Calculated properties

| Formula | System | Method | Local spin population from Voronoi analysis [electrons] | d-orbital spin population in the atom's PAW sphere [electrons] |
|---|---|---|---|---|
| baddeleyite-type hafnium(IV) oxide | technetium replacing hafnium, charge -1, spin 1, about C1 symmetry, nucleus: Hf with 7 O at 2.04 to 2.25 Å, 3.39 Å from the atom with the most spin | HSE | 0.001 | 0.001 |